Calculated properties

When SrZrTiO5 [Pmn2_1, #31] is calculated with r2SCAN meta-GGA, the magnetic moment is 0.00 μB/atom.
We ran r2SCAN meta-GGA on K3Sb2(NO3)2F7 [C2/m] and found that its magnetic moment is 0.00 μB/atom.
We ran r2SCAN meta-GGA on EuPdAu4 [R3m] and found that its mean atomic volume is 19.6 Å^3/atom.
We ran r2SCAN meta-GGA on BaZr2SnS6 [Pmn2_1, #31] and found that its mean atomic volume is 24.2 Å^3/atom.